We ran binary-encounter-Bethe (BEB) theory on G0W0 levels//ωB97X-D3(BJ) on gaseous AsFCl (name: chlorofluoroarsenic) (remark: not checked against measurements) and found that its total ionization cross section at an incident electron energy of 70 eV is 7.96 Å², its total ionization cross section at an incident electron energy of 100 eV is 7.78 Å², its total ionization cross section at an incident electron energy of 200 eV is 6.21 Å², its total ionization cross section at an incident electron energy of 500 eV is 3.68 Å² and its total ionization cross section at an incident electron energy of 1000 eV is 2.23 Å².

We ran binary-encounter-Bethe (BEB) theory on G0W0 levels//ωB97X-D3(BJ) on gaseous SnCl3(StBu) (name: (tert-butanethiolato)trichlorotin) (remark: not checked against measurements) and found that its total ionization cross section at an incident electron energy of 70 eV is 28.7 Å², its total ionization cross section at an incident electron energy of 100 eV is 27.3 Å², its total ionization cross section at an incident electron energy of 200 eV is 21.0 Å², its total ionization cross section at an incident electron energy of 500 eV is 12.0 Å² and its total ionization cross section at an incident electron energy of 1000 eV is 7.16 Å².

When gaseous Ge(SiH3)4 (name: tetrakis(silyl)germane) is calculated with binary-encounter-Bethe (BEB) theory on G0W0 levels//ωB97X-D3(BJ) (remark: not checked against measurements), the total ionization cross section at an incident electron energy of 70 eV is 22.7 Å², the total ionization cross section at an incident electron energy of 100 eV is 20.7 Å², the total ionization cross section at an incident electron energy of 200 eV is 15.0 Å², the total ionization cross section at an incident electron energy of 500 eV is 8.19 Å² and the total ionization cross section at an incident electron energy of 1000 eV is 4.81 Å².

When gaseous AsH2(OSiMe3) (name: (trimethylsiloxy)arsine) is calculated with binary-encounter-Bethe (BEB) theory on G0W0 levels//ωB97X-D3(BJ) (remark: not checked against measurements), the total ionization cross section at an incident electron energy of 70 eV is 19.2 Å², the total ionization cross section at an incident electron energy of 100 eV is 18.4 Å², the total ionization cross section at an incident electron energy of 200 eV is 14.3 Å², the total ionization cross section at an incident electron energy of 500 eV is 8.25 Å² and the total ionization cross section at an incident electron energy of 1000 eV is 4.96 Å².

When gaseous AlCl(NCO) (name: chloro(isocyanato)aluminium) is calculated with binary-encounter-Bethe (BEB) theory on G0W0 levels//ωB97X-D3(BJ) (remark: not checked against measurements), the total ionization cross section at an incident electron energy of 70 eV is 10.8 Å², the total ionization cross section at an incident electron energy of 100 eV is 10.5 Å², the total ionization cross section at an incident electron energy of 200 eV is 8.34 Å², the total ionization cross section at an incident electron energy of 500 eV is 4.91 Å² and the total ionization cross section at an incident electron energy of 1000 eV is 2.98 Å².

When gaseous MoBr(CO)3 (name: bromotricarbonylmolybdenum) is calculated with binary-encounter-Bethe (BEB) theory on G0W0 levels//ωB97X-D3(BJ) (remark: not checked against measurements), the total ionization cross section at an incident electron energy of 70 eV is 18.5 Å², the total ionization cross section at an incident electron energy of 100 eV is 18.2 Å², the total ionization cross section at an incident electron energy of 200 eV is 14.8 Å², the total ionization cross section at an incident electron energy of 500 eV is 8.88 Å² and the total ionization cross section at an incident electron energy of 1000 eV is 5.44 Å².

We ran binary-encounter-Bethe (BEB) theory on G0W0 levels//ωB97X-D3(BJ) on gaseous BHMe (name: hydrido(methyl)boron) (remark: not checked against measurements) and found that its total ionization cross section at an incident electron energy of 70 eV is 5.86 Å², its total ionization cross section at an incident electron energy of 100 eV is 5.57 Å², its total ionization cross section at an incident electron energy of 200 eV is 4.27 Å², its total ionization cross section at an incident electron energy of 500 eV is 2.44 Å² and its total ionization cross section at an incident electron energy of 1000 eV is 1.46 Å².

When gaseous Ga(NCO)2 (name: bis(isocyanato)gallium) is calculated with binary-encounter-Bethe (BEB) theory on G0W0 levels//ωB97X-D3(BJ) (remark: not checked against measurements), the total ionization cross section at an incident electron energy of 70 eV is 11.9 Å², the total ionization cross section at an incident electron energy of 100 eV is 12.1 Å², the total ionization cross section at an incident electron energy of 200 eV is 10.4 Å², the total ionization cross section at an incident electron energy of 500 eV is 6.62 Å² and the total ionization cross section at an incident electron energy of 1000 eV is 4.19 Å².

When gaseous SnCl2(OtBu) (name: (tert-butoxo)dichlorotin) is calculated with binary-encounter-Bethe (BEB) theory on G0W0 levels//ωB97X-D3(BJ) (remark: not checked against measurements), the total ionization cross section at an incident electron energy of 70 eV is 23.8 Å², the total ionization cross section at an incident electron energy of 100 eV is 22.9 Å², the total ionization cross section at an incident electron energy of 200 eV is 17.9 Å², the total ionization cross section at an incident electron energy of 500 eV is 10.4 Å² and the total ionization cross section at an incident electron energy of 1000 eV is 6.23 Å².

When gaseous CuH2 (name: copper dihydride) is calculated with binary-encounter-Bethe (BEB) theory on G0W0 levels//ωB97X-D3(BJ) (remark: not checked against measurements), the total ionization cross section at an incident electron energy of 70 eV is 4.14 Å², the total ionization cross section at an incident electron energy of 100 eV is 4.35 Å², the total ionization cross section at an incident electron energy of 200 eV is 4.11 Å², the total ionization cross section at an incident electron energy of 500 eV is 2.94 Å² and the total ionization cross section at an incident electron energy of 1000 eV is 1.97 Å².

When gaseous AsH2(iPr) (name: isopropylarsine) is calculated with binary-encounter-Bethe (BEB) theory on G0W0 levels//ωB97X-D3(BJ) (remark: not checked against measurements), the total ionization cross section at an incident electron energy of 70 eV is 13.9 Å², the total ionization cross section at an incident electron energy of 100 eV is 13.2 Å², the total ionization cross section at an incident electron energy of 200 eV is 10.1 Å², the total ionization cross section at an incident electron energy of 500 eV is 5.75 Å² and the total ionization cross section at an incident electron energy of 1000 eV is 3.44 Å².

We ran binary-encounter-Bethe (BEB) theory on G0W0 levels//ωB97X-D3(BJ) on gaseous Ru(chd)(CO)3 (name: tricarbonyl(1,3-cyclohexadiene)ruthenium) (remark: not checked against measurements) and found that its total ionization cross section at an incident electron energy of 70 eV is 30.4 Å², its total ionization cross section at an incident electron energy of 100 eV is 30.0 Å², its total ionization cross section at an incident electron energy of 200 eV is 24.4 Å², its total ionization cross section at an incident electron energy of 500 eV is 14.6 Å² and its total ionization cross section at an incident electron energy of 1000 eV is 8.95 Å².

When gaseous ReI5 (name: rhenium pentaiodide) is calculated with binary-encounter-Bethe (BEB) theory on G0W0 levels//ωB97X-D3(BJ) (remark: not checked against measurements), the total ionization cross section at an incident electron energy of 70 eV is 34.0 Å², the total ionization cross section at an incident electron energy of 100 eV is 31.0 Å², the total ionization cross section at an incident electron energy of 200 eV is 22.4 Å², the total ionization cross section at an incident electron energy of 500 eV is 12.3 Å² and the total ionization cross section at an incident electron energy of 1000 eV is 7.25 Å².

We ran binary-encounter-Bethe (BEB) theory on G0W0 levels//ωB97X-D3(BJ) on gaseous GeCl3(NEt2) (name: trichloro(diethylamino)germane) (remark: not checked against measurements) and found that its total ionization cross section at an incident electron energy of 70 eV is 26.8 Å², its total ionization cross section at an incident electron energy of 100 eV is 25.9 Å², its total ionization cross section at an incident electron energy of 200 eV is 20.1 Å², its total ionization cross section at an incident electron energy of 500 eV is 11.6 Å² and its total ionization cross section at an incident electron energy of 1000 eV is 6.97 Å².

We ran binary-encounter-Bethe (BEB) theory on G0W0 levels//ωB97X-D3(BJ) on gaseous tBu-dad (name: 1,4-di-tert-butyl-1,4-diazabutadiene) (remark: not checked against measurements) and found that its total ionization cross section at an incident electron energy of 70 eV is 31.9 Å², its total ionization cross section at an incident electron energy of 100 eV is 31.1 Å², its total ionization cross section at an incident electron energy of 200 eV is 24.6 Å², its total ionization cross section at an incident electron energy of 500 eV is 14.4 Å² and its total ionization cross section at an incident electron energy of 1000 eV is 8.72 Å².

When gaseous SnH2I2 (name: dihydridodiiodotin) is calculated with binary-encounter-Bethe (BEB) theory on G0W0 levels//ωB97X-D3(BJ) (remark: not checked against measurements), the total ionization cross section at an incident electron energy of 70 eV is 15.6 Å², the total ionization cross section at an incident electron energy of 100 eV is 14.1 Å², the total ionization cross section at an incident electron energy of 200 eV is 10.1 Å², the total ionization cross section at an incident electron energy of 500 eV is 5.45 Å² and the total ionization cross section at an incident electron energy of 1000 eV is 3.19 Å².

When gaseous ZnHI (name: hydridoiodozinc) is calculated with binary-encounter-Bethe (BEB) theory on G0W0 levels//ωB97X-D3(BJ) (remark: not checked against measurements), the total ionization cross section at an incident electron energy of 70 eV is 8.88 Å², the total ionization cross section at an incident electron energy of 100 eV is 8.37 Å², the total ionization cross section at an incident electron energy of 200 eV is 6.58 Å², the total ionization cross section at an incident electron energy of 500 eV is 4.04 Å² and the total ionization cross section at an incident electron energy of 1000 eV is 2.55 Å².

We ran binary-encounter-Bethe (BEB) theory on Hartree-Fock orbitals with an ωB97M-V threshold on gaseous BMe3(thf) (name: trimethyl(tetrahydrofuran)boron) (remark: not checked against measurements) and found that its total ionization cross section at an incident electron energy of 70 eV is 22.1 Å², its total ionization cross section at an incident electron energy of 100 eV is 21.7 Å², its total ionization cross section at an incident electron energy of 200 eV is 17.3 Å², its total ionization cross section at an incident electron energy of 500 eV is 10.2 Å² and its total ionization cross section at an incident electron energy of 1000 eV is 6.18 Å².

We ran binary-encounter-Bethe (BEB) theory on G0W0 levels//ωB97X-D3(BJ) on gaseous Zn(OSiMe3) (name: (trimethylsiloxo)zinc) (remark: not checked against measurements) and found that its total ionization cross section at an incident electron energy of 70 eV is 17.9 Å², its total ionization cross section at an incident electron energy of 100 eV is 17.5 Å², its total ionization cross section at an incident electron energy of 200 eV is 14.2 Å², its total ionization cross section at an incident electron energy of 500 eV is 8.69 Å² and its total ionization cross section at an incident electron energy of 1000 eV is 5.41 Å².

We ran binary-encounter-Bethe (BEB) theory on G0W0 levels//ωB97X-D3(BJ) on gaseous W(O)H (name: hydridooxotungsten) (remark: not checked against measurements) and found that its total ionization cross section at an incident electron energy of 70 eV is 7.75 Å², its total ionization cross section at an incident electron energy of 100 eV is 7.51 Å², its total ionization cross section at an incident electron energy of 200 eV is 6.02 Å², its total ionization cross section at an incident electron energy of 500 eV is 3.58 Å² and its total ionization cross section at an incident electron energy of 1000 eV is 2.19 Å².

We ran binary-encounter-Bethe (BEB) theory on G0W0 levels//ωB97X-D3(BJ) on gaseous Si(SiMe3)F2 (name: difluoro(trimethylsilyl)silicon) (remark: not checked against measurements) and found that its total ionization cross section at an incident electron energy of 70 eV is 17.6 Å², its total ionization cross section at an incident electron energy of 100 eV is 17.3 Å², its total ionization cross section at an incident electron energy of 200 eV is 13.9 Å², its total ionization cross section at an incident electron energy of 500 eV is 8.28 Å² and its total ionization cross section at an incident electron energy of 1000 eV is 5.04 Å².